{"compound": "Ga₂Al₄As₃Sb₃", "space_group": "P3m1", "system": "neutral antisite Ga on the As sublattice (Ga_As) (next to 1 Al and 3 Ga), 48-atom supercell", "method": "r2SCAN", "average outward displacement of the defect's nearest neighbors [Å]": 0.011, "largest displacement of a host atom [Å]": 0.075}